Computed values

Within r²SCAN, F migration by the interstitial mechanism in IrSi (Pnma) (at rest F takes a site of Si and pushes that atom out, at the highest saddle for diffusion in three dimensions, F next to 2 Si and 3 Ir) is found to have a shortest F-Si distance of 2.03 Å, a shortest F-Ir distance of 2.15 Å, a distance of F from the nearest ideal Ir site of 1.64 Å and a length of F's hop of 1.52 Å.